{"compound": "CH3OH* → CH3* + OH* on Co/Si-terminated CoSi(100)", "method": "harmonic transition-state theory on r2SCAN+rVV10//rev-vdW-DF2", "remark": "the same calculation in rev-vdW-DF2 missed its lab check on barriers; the energy of spin polarization is rev-vdW-DF2's; the slab's lower magnetic state isn't used", "log10 of the forward rate coefficient in s⁻¹ at 200 °C": -2.2, "log10 of the forward rate coefficient in s⁻¹ at 300 °C": 0.6, "log10 of the forward rate coefficient in s⁻¹ at 400 °C": 2.6, "log10(k_rev/s⁻¹) at 300 °C, per site at unit coverages": -9.9, "log10 of the reactive sticking probability at 300 °C": -7.4}
{"compound": "isolated Cu atom adsorbed on Mo(110) covered by two pseudomorphic Pd overlayers", "method": "r2SCAN+rVV10", "remark": "the adatom is partly embedded, or the surface buckles under it; probably depends on the cell's size; the added element's arrangement is assumed", "nearest-neighbour distance to Pd at the preferred adsorption site [angstrom]": 2.44, "adatom height at the lowest-energy site, relative to the outermost atom of the clean surface [angstrom]": 1.52, "atoms-in-molecules (AIM) charge at the lowest-energy site [e]": 0.25, "Hirshfeld spin moment (absolute value) of the adsorbed atom at its global-minimum adsorption site [μ_B]": 0.00}
{"compound": "AlRu", "space_group": "Pm-3m", "system": "compressed along the [110] axis, cell otherwise free to relax", "method": "r2SCAN", "remark": "run without spin, though a magnetic state lies lower at the highest stress", "lowest phonon frequency at 8% compressive strain (small-supercell wavevectors, translational modes excluded, negative if imaginary) [THz]": 2.10, "lowest phonon frequency at 10% compressive strain (small-supercell wavevectors, translational modes excluded, negative if imaginary) [THz]": 0.58}
{"compound": "a-InGaZnO4 (cooling rate 270 K/ps)", "system": "O atom (neighbours Zn at 1.93 Å (which has 4 O), Zn at 2.04 Å (4 O), Zn at 2.10 Å (3 O), In at 2.14 Å (5 O); 2.95 Å from the defect) at an O vacancy holding two H (charge 0; as two H on metals; the missing O was bonded to 3 Zn; nearest metals Zn at 1.6 Å, Zn at 2.1 Å, Zn at 2.3 Å, Zn at 3.1 Å and In at 3.7 Å)", "method": "HSE06 on r2SCAN geometries", "remark": "such values missed their lab check; a learned potential made the glass; the sign means little, as η is near 1", "nuclear quadrupole coupling constant C_Q of ¹⁷O [MHz]": 1.01, "EFG asymmetry parameter η": 0.94}